Computed values

1. O vacancy decorated with 2 H atoms near the (001) interface of monoclinic HfO₂ on amorphous SiO₂, 1.5 Å from interface 1, on the monoclinic HfO₂ side: HSE (remark: one site in one model; this method missed its lab check) CTL (+2/0) relative to the m-HfO₂ VBM 3.76 eV, CTL (0/-1) relative to the m-HfO₂ VBM 5.14 eV, CTL (-1/-2) relative to the m-HfO₂ VBM 5.50 eV